Computed values

compound	case	functional	remark	result
a-InGaZnO4 (cooling rate 3 K/ps)	In atom (neighbours O at 2.06, 2.11, 2.21, 2.30, 2.33 and 2.34 Å; nearest metal Ga at 3.10 Å; 2.89 Å from the defect) at interstitial H (charge 0; as H on metal; nearest metals Zn at 1.7 Å, Ga at 2.1 Å, Ga at 2.6 Å, In at 2.9 Å and In at 3.3 Å)	HSE06 on r2SCAN geometries	a learned potential made the glass; the structure isn't a minimum in HSE06; this form is never the stable one in HSE06	s-orbital spin population in the atom's PAW sphere -0.002 electrons; p-orbital spin population in the atom's PAW sphere -0.002 electrons; d spin density integrated over the atom's PAW sphere -0.001 electrons
gas-phase reaction SeF2 + H2O → SeF(OH) + HF	-	transition-state theory on ωB97M(2)//PBE0-D3(BJ)	not checked against measurements; the barrier from the reactants' complex may be much higher	decadic logarithm of the rate per molecule (s⁻¹) at T = 200 °C with 100 Pa of the co-reactant -9.8; decadic logarithm of the rate per molecule (s⁻¹) at T = 300 °C with 100 Pa of the co-reactant -7.6; decadic logarithm of the rate per molecule (s⁻¹) at T = 400 °C with 100 Pa of the co-reactant -6.1
amorphous mixed oxide of indium, gallium and zinc in the atomic proportions 1:1:4	O atom (bonded to 1 In and 3 Zn; 3.17 Å from the defect) at an O vacancy holding one H (charge +1; as H on metal; the missing O was bonded to 1 In, 1 Ga and 1 Zn; nearest metals In at 1.8 Å, Zn at 2.5 Å, Ga at 2.6 Å, In at 3.2 Å and Zn at 3.4 Å)	r2SCAN	not checked against measurements; a learned potential made the glass; without the cell's charged background, about 0.2 eV higher per unit of positive charge; with the core hole its sign may differ	O 1s binding energy shift without final-state effects, relative to the O average in the defect-free film 0.24 eV; O 1s binding energy shift in the initial-state approximation, relative to the same atom without the defect 0.00 eV
atomic H adsorbed on hydroxylated rutile SnO2(110), with 4.7 terminal OH and 4.7 bridging OH per nm²	coverage 0.78 per nm²	rev-vdW-DF2//r2SCAN+rVV10	not checked against measurements; a self-trapped state could be lower; the gap nearly closes, so it's sensitive to the cell and method; depends on the slab's thickness; a bond of the surface opens	electronic adsorption energy ΔE_ads, exothermic negative -2.95 eV; energy of adsorption from half an isolated H2 molecule -0.52 eV
gas-phase reaction ZrH4 + NH3 → ZrH3(NH2) + H2	-	CCSD(T)//PBE0-D3(BJ)	not checked against measurements	298 K reaction enthalpy -132.6 kJ/mol
low quartz (SiO2)	O(i)-O(i), in its lowest form at each charge	HSEsol	the supercell may bias an open shell's anisotropy; depends on the cell's size; not checked against measurements	lowest principal value of the force dipole tensor at defect charge q = 0 (positive when it dilates the crystal) 2.6 eV; middle principal value of the elastic dipole tensor Pij at q = 0 (positive = expands the crystal) 8.8 eV; largest principal value of the elastic dipole tensor in charge state 0 (positive for lattice expansion) 14.2 eV
gas-phase reaction Mn(EtCp)2 + H2O → Mn(EtCp)(OH) + EtCpH	-	transition-state theory on PBE0-D3(BJ)	not checked against measurements; a ground state's spin is unsure; the products need a change of spin; the barrier from the reactants' complex may be much higher	decadic logarithm of the rate per molecule (s⁻¹) at T = 200 °C with 100 Pa of the co-reactant -13.4; decadic logarithm of the rate per molecule (s⁻¹) at T = 300 °C with 100 Pa of the co-reactant -10.6; decadic logarithm of the rate per molecule (s⁻¹) at T = 400 °C with 100 Pa of the co-reactant -8.6
CO* on Si-terminated TiSi2(021) (C49 phase, cell with a < c < b)	-	r2SCAN+rVV10//rev-vdW-DF2	the same calculation in rev-vdW-DF2 missed its lab check on binding energies	Gibbs adsorption energy within the harmonic approximation at 200 °C and 10 Pa 0.01 eV; Gibbs adsorption energy within the harmonic approximation at 300 °C and 10 Pa 0.24 eV; Gibbs adsorption energy within the harmonic approximation at 400 °C and 10 Pa 0.47 eV
one Cs atom on free-standing graphene with a divacancy whose 4 rim atoms are replaced by O	-	r2SCAN+rVV10	this method missed its lab check	depth of the deepest binding site below the free-atom energy (positive if bound) 2.12 eV; saddle-point energy for permeation relative to the free atom 4.04 eV; E_f at the lowest-energy site (μ_Cs = bulk Cs) -1.34 eV; relative energy of the pass-through transition state (zero: Cs atom in its bulk) 4.82 eV; energy at the most stable site relative to an adatom on the pristine sheet -0.38 eV; transition-state energy of through-layer migration, adatom on the pristine layer as reference 5.79 eV
SiH2Cl(ads) → SiHCl(ads) + H(ads) on the Mo(321) surface	-	harmonic transition-state theory on RPBE//rev-vdW-DF2	-	200 °C forward rate constant, log10(k/s⁻¹) 12.8; 300 °C forward rate constant, log10(k/s⁻¹) 12.9; 400 °C forward rate constant, log10(k/s⁻¹) 13.0; log10 kb (s⁻¹ per site, unit coverages) at 300 °C 8.6
freestanding AlN thin film with (11-20) orientation and 7 cation layers derived from the wurtzite structure (P63mc)	bare	one-shot HSE06 on r2SCAN+rVV10 orbitals and geometries	not checked against measurements; the k-mesh can miss a band edge	average ionization potential of the two surfaces 6.59 eV; χ (mean of both faces) 2.33 eV; computed energy band gap (counting any surface states) 4.26 eV
bare (0001) face of ruthenium	methoxo(methyl)bis(methylcyclopentadienyl)hafnium adsorbed on a full inhibitor layer of trimethoxy(propyl)silane (bound by Si(nPr)(OMe)3 → SiC6H15O3* + ½ H2; 1.9 per nm²), 1.57 nm² cell	transition-state theory on rev-vdW-DF2//r2SCAN+rVV10	not checked against measurements; with estimated vibrations	log10 of the first-order rate constant for molecular desorption in s⁻¹ at 150 °C 12.0